Computed values

Within DFT-r2SCAN, Zr₂InGa₂ [P4/mbm] is found to have an interband ε2 (3 eV) of 19 and an interband ε2 (5 eV) of 11.
Nb₂InB [P6₃/mmc] was studied in DFT-r2SCAN, where its volume equals 16.5 Å³ per atom.
LiTlScCl5 [C2/c] was studied in r2SCAN+rVV10, where its energy above hull equals 35 meV/atom, its cohesive energy equals 3.92 eV/atom, its density equals 3.45 g/cm³ and its formation energy with spin-orbit coupling equals -2.056 eV/atom.
Ca₂MgRh₅Si₂ [P4/mbm] was studied in DFT-r2SCAN, where its interband ε2 (3 eV) equals 7.7 and its interband ε2 (5 eV) equals 6.8.